Calculated properties

- LaO(O2) [Cmcm]: r²SCAN heat of formation -2.3 eV atom⁻¹
- Ca5Sn2Ge2Te3 [P4/mmm], (110) surface: r²SCAN surface energy 0.4 J/m²